{"compound": "Na2AuZn3", "space_group": "R-3m", "method": "r2SCAN meta-GGA", "average Bader volume per Na atom [Å³]": 9.1, "average Bader volume per Au atom [Å³]": 29.7, "average Bader volume per Zn atom [Å³]": 20.6}
{"compound": "MgAg₂Au", "space_group": "F-43m", "method": "r2SCAN meta-GGA", "average Bader volume per Mg atom [Å³]": 5.9, "average Bader volume per Ag atom [Å³]": 19.2, "average Bader volume per Au atom [Å³]": 25.5}
{"compound": "Sc₂MnSn₂", "space_group": "C2/m", "method": "r2SCAN meta-GGA", "average Bader volume per Sc atom [Å³]": 13.4, "average Bader volume per Mn atom [Å³]": 18.6, "average Bader volume per Sn atom [Å³]": 32.4}
{"compound": "Li₂RuTeO₆", "space_group": "Pnn2", "method": "r2SCAN meta-GGA", "average Bader volume per Li atom [Å³]": 3.0, "average Bader volume per Ru atom [Å³]": 10.8, "average Bader volume per Te atom [Å³]": 9.0, "average Bader volume per O atom [Å³]": 13.1}
{"compound": "Hf₂FeAg", "space_group": "P4/mmm", "method": "r2SCAN meta-GGA", "average Bader volume per Hf atom [Å³]": 15.4, "average Bader volume per Fe atom [Å³]": 17.8, "average Bader volume per Ag atom [Å³]": 22.6}
{"compound": "Ta₂Cr₄Zn₃N₃", "space_group": "C2/c", "method": "r2SCAN meta-GGA", "average Bader volume per Ta atom [Å³]": 15.1, "average Bader volume per Cr atom [Å³]": 9.7, "average Bader volume per Zn atom [Å³]": 14.1, "average Bader volume per N atom [Å³]": 9.3}
{"compound": "Na₂AgPuBr₆", "space_group": "P2₁/c", "method": "r2SCAN+U", "average Bader volume per Na atom [Å³]": 10.7, "average Bader volume per Ag atom [Å³]": 20.6, "average Bader volume per Pu atom [Å³]": 21.4, "average Bader volume per Br atom [Å³]": 39.2}
{"compound": "InSiSe₃", "space_group": "P-31m", "method": "r2SCAN+rVV10", "average Bader volume per In atom [Å³]": 17.2, "average Bader volume per Si atom [Å³]": 10.4, "average Bader volume per Se atom [Å³]": 32.4}
{"compound": "Mg₆Ga₅Sn", "space_group": "Immm", "method": "r2SCAN meta-GGA", "average Bader volume per Mg atom [Å³]": 6.9, "average Bader volume per Ga atom [Å³]": 30.6, "average Bader volume per Sn atom [Å³]": 36.7}
{"compound": "Li₆V₂OF₁₁", "space_group": "P1", "method": "r2SCAN+U", "average Bader volume per Li atom [Å³]": 2.9, "average Bader volume per V atom [Å³]": 7.2, "average Bader volume per O atom [Å³]": 13.5, "average Bader volume per F atom [Å³]": 13.6}
{"compound": "GdY₁₅O₂₄", "space_group": "C2", "method": "r2SCAN meta-GGA", "average Bader volume per Gd atom [Å³]": 15.2, "average Bader volume per Y atom [Å³]": 12.9, "average Bader volume per O atom [Å³]": 16.2}
{"compound": "pyrochlore La₂Hf₂O₇", "method": "r2SCAN meta-GGA", "average Bader volume per La atom [Å³]": 18.2, "average Bader volume per Hf atom [Å³]": 10.1, "average Bader volume per O atom [Å³]": 14.3}
{"compound": "BaMgGa3", "space_group": "Cmcm", "method": "r2SCAN meta-GGA", "average Bader volume per Ba atom [Å³]": 27.4, "average Bader volume per Mg atom [Å³]": 10.2, "average Bader volume per Ga atom [Å³]": 30.0}
{"compound": "AgAs", "space_group": "P2₁2₁2₁", "method": "r2SCAN meta-GGA", "average Bader volume per Ag atom [Å³]": 18.9, "average Bader volume per As atom [Å³]": 22.1}
{"compound": "Ti2PdCu", "space_group": "I4/mmm", "method": "r2SCAN meta-GGA", "average Bader volume per Ti atom [Å³]": 11.2, "average Bader volume per Pd atom [Å³]": 20.9, "average Bader volume per Cu atom [Å³]": 15.9}
{"compound": "LiAgRuBr₆", "space_group": "P-31c", "method": "r2SCAN+rVV10", "average Bader volume per Li atom [Å³]": 3.6, "average Bader volume per Ag atom [Å³]": 19.3, "average Bader volume per Ru atom [Å³]": 14.2, "average Bader volume per Br atom [Å³]": 31.1}
{"compound": "ScRh2Sn", "space_group": "P4/mmm", "method": "r2SCAN meta-GGA", "average Bader volume per Sc atom [Å³]": 9.8, "average Bader volume per Rh atom [Å³]": 19.4, "average Bader volume per Sn atom [Å³]": 17.3}
{"compound": "Ta₆Mo₅Ni", "space_group": "Immm", "method": "r2SCAN meta-GGA", "average Bader volume per Ta atom [Å³]": 15.4, "average Bader volume per Mo atom [Å³]": 17.6, "average Bader volume per Ni atom [Å³]": 15.2}
{"compound": "RbPbNbO₄", "space_group": "P2₁/m", "method": "r2SCAN meta-GGA", "average Bader volume per Rb atom [Å³]": 27.4, "average Bader volume per Pb atom [Å³]": 30.2, "average Bader volume per Nb atom [Å³]": 11.8, "average Bader volume per O atom [Å³]": 19.4}
{"compound": "C₁₂H₈F₂N₂O₂", "space_group": "P-1", "method": "r2SCAN+rVV10", "average Bader volume per C atom [Å³]": 9.3, "average Bader volume per H atom [Å³]": 5.2, "average Bader volume per O atom [Å³]": 16.6, "average Bader volume per N atom [Å³]": 13.6, "average Bader volume per F atom [Å³]": 15.4}
{"compound": "Y2CoAuAl4", "space_group": "Amm2", "method": "r2SCAN meta-GGA", "average Bader volume per Y atom [Å³]": 16.1, "average Bader volume per Co atom [Å³]": 27.7, "average Bader volume per Au atom [Å³]": 34.4, "average Bader volume per Al atom [Å³]": 13.9}
{"compound": "Sc4C2BiP", "space_group": "P-6m2", "method": "r2SCAN meta-GGA", "average Bader volume per Sc atom [Å³]": 10.5, "average Bader volume per C atom [Å³]": 18.8, "average Bader volume per Bi atom [Å³]": 34.8, "average Bader volume per P atom [Å³]": 25.1}
{"compound": "Ra4SiI4", "space_group": "C2/m", "method": "r2SCAN+rVV10", "average Bader volume per Ra atom [Å³]": 36.7, "average Bader volume per Si atom [Å³]": 57.5, "average Bader volume per I atom [Å³]": 53.8}
{"compound": "PdPtAgBi", "space_group": "F-43m", "method": "r2SCAN meta-GGA", "average Bader volume per Pd atom [Å³]": 17.3, "average Bader volume per Pt atom [Å³]": 20.4, "average Bader volume per Ag atom [Å³]": 16.2, "average Bader volume per Bi atom [Å³]": 19.4}